1. amorphous 2:2:1 indium-gallium-zinc oxide, In atom (bonded to 6 O at 2.12 to 2.45 Å), pristine structure from quench run 3: r2SCAN (remark: such values missed their lab check, which had only other elements; a learned potential made the glass) quadrupole coupling C_Q of ¹¹⁵In 224 MHz, field-gradient asymmetry η 0.63
2. pristine Cu(111), reaction Ru(EtCp)2 → Ru(EtCp)* + EtCp* (Ru(EtCp)2 = bis(ethylcyclopentadienyl)ruthenium) at a full inhibitor layer of CF3COOH (bound by CF3COOH → C2O2F3* + ½ H2; 6.1 per nm²), less one molecule per cell,, lateral cell area: 1.48 nm²: rev-vdW-DF2//r²SCAN+rVV10 (remark: not checked against measurements; a surface atom is drawn up, over an unknown barrier; from a constrained structure, not a true saddle; the adsorbed precursor is ionized, so this holds only at about one per cell; the inhibitors move aside, over an unknown barrier) activation barrier (from the adsorbed state) 4.38 eV
3. reaction Ti(N(CH3)2)2Cp(NH)* → Ti(HN(CH3)2)(N(CH3)2)CpN* on N/Ti-terminated TiN(100): rev-vdW-DF2 (remark: this method puts whole depositions too far uphill) reaction energy (each species adsorbed separately) 1.10 eV
4. amorphous 1:1:2 indium-gallium-zinc oxide, Ga atom (neighbours O at 1.82, 1.83, 1.85 and 1.91 Å; nearest metal Ga at 2.91 Å; 2.4 Å from the defect) at interstitial H (charge +1; as a hydroxyl; nearest metals Ga at 2.4 Å, Ga at 2.6 Å, In at 2.8 Å, Zn at 3.1 Å and In at 3.3 Å): LAK ΔSCF on r²SCAN geometries (remark: not checked against measurements; a learned potential made the glass; without the cell's charged background, about 0.2 eV higher per unit of positive charge) core-level Ga 2p binding-energy shift (relative to its element's mean in the defect-free film) 0.27 eV
5. Y/Mo co-substituted anatase TiO₂ with 2 Y and 1 Mo on the Ti sublattice per 8 f.u., lowest-energy config. found, stress σ = 0, s.g. P1, ideal anatase axes a ≤ b: r²SCAN+rVV10 (remark: this method missed its lab check; the anatase cell is partly reconstructed; the cell is polar, so this may be a frozen ferroelectric's response) soft-mode frequency along a 232 cm-1, soft-mode frequency along b 64 cm-1, soft-mode frequency along c 154 cm-1, soft-mode share of the ionic permittivity along a 0.20, soft-mode share of the ionic permittivity along b 0.17, soft-mode share of the ionic permittivity along c 0.09
6. Ta(HI)NI* dissociation into TaNI* + HI* on the nitrogen-terminated (101̄1) surface of ε-TaN: rev-vdW-DF2 Ta-I distance in the transition state (breaking bond) 3.29 Å, magnitude of the transition state's imaginary frequency (rigid slab) 52 cm-1, net Bader charge on the adsorbate in the transition state -0.53 e, zero-point correction to the forward barrier -0.02 eV
7. B2 RhZn, cell and coordinates from the r²SCAN meta-GGA: PBEsol product ρλ of resistivity and mean free path (constant mean free path) 7.26 ×10⁻¹⁶ Ω m²
8. reaction HI* → H* + I* on Si-terminated TiSi(210) (axes b < c < a): harmonic transition-state theory on optB88-vdW//rev-vdW-DF2 (remark: the same calculation in rev-vdW-DF2 missed its lab check on barriers; the saddle is mainly another motion than the bond's breaking) log10 of the forward rate constant in s⁻¹ (200 °C) 11.9, log10 of the forward rate constant in s⁻¹ (300 °C) 12.1, log10 of the forward rate constant in s⁻¹ (400 °C) 12.3, log10 of the backward rate constant in s⁻¹ (300 °C, per site at unit coverages) 2.6, log10 of the reaction probability per collision from the gas (300 °C) 0.0
9. amorphous 3:1:2 indium-gallium-zinc oxide, O atom (bonded to 3 In and 1 Ga at 1.87 to 2.49 Å), pristine structure from quench run 4: r²SCAN with semicore states (remark: such values missed their lab check; a learned potential made the glass) quadrupole coupling C_Q of ¹⁷O -3.25 MHz
10. isolated neutral P–Hg diatomic system, energies in the center-of-mass system, classical scattering by the repulsive branch of the lowest state identified: scalar-relativistic r²SCAN (remark: not checked against measurements) momentum-transfer cross section (at 100 eV) 4.16 Å², momentum-transfer cross section (at 300 eV) 2.61 Å², momentum-transfer cross section (at 1000 eV) 1.40 Å², momentum-transfer cross section (at 3000 eV) 0.707 Å²
11. adsorption system of SnH₄ on hydroxylated Al₂O₃(0001) (α phase), 15.3 bridging OH nm^-2, adsorbed without dissociation, 0.73/nm²: rev-vdW-DF2//r²SCAN+rVV10 (remark: not checked against measurements) adsorption energy (negative if bound) -0.34 eV
12. reaction Al(EtCp)* → Al* + (EtCp)* on Al/Co-terminated CoAl(110): optB88-vdW//rev-vdW-DF2 (remark: the same calculation in rev-vdW-DF2 missed its lab check; DFT didn't follow the whole path) activation barrier from the adsorbed reactant 1.04 eV, energy of the transition state relative to the gas-phase reactant -2.13 eV
13. bare buckled-dimer Si(100)-p(2×2) surface, band of the antisymmetric C-H stretch of CH3 bonded to N (the lower in wavenumber of 2 such; one mode per cell) at the reacting site after the step Hf(NEtMe)4 → Hf(NEtMe)3* + NEtMe*, lateral cell size 1.2 nm²: rev-vdW-DF2 (remark: not checked against measurements; the product may have lower forms) infrared intensity (per cell, field normal to the surface) 3.5 km/mol
14. wurtzite GaN containing 16.7 at.% lanthanum relative to total cations, σ = 0, Ga₄₀La₈N₄₈ SQS (one configuration), homogeneous P reversal, wurtzite → h-BN-like → inverted wurtzite: LDA (remark: not checked against measurements) switching barrier 391.9 meV per formula unit, energy of the reversed state relative to the start, with the dopants left in place 9.9 meV per formula unit, spontaneous polarization (half the charge switched along c) 122.1 μC/cm²
15. freestanding (101)-oriented HfO₂ thin film 8 cation layers thick, cut from the ferroelectric orthorhombic Pca2_1 phase, polar axis along c, under +3% biaxial strain, clean surfaces: r²SCAN on r²SCAN+rVV10 geometries (remark: not checked against measurements; it may have no barrier to the lower form; only metastable) vacuum level at the polarization's positive face minus that at its negative face -1.46 eV
16. magnesium oxide (MgO) (Fm3̄m), tensile loading in the [111] direction, uniaxial stress state: HSE06 on r²SCAN geometries (remark: past the first instability in r2SCAN; on a coarse k-mesh that may miss the band edges) band gap (at r2SCAN's highest stress) 0.29 eV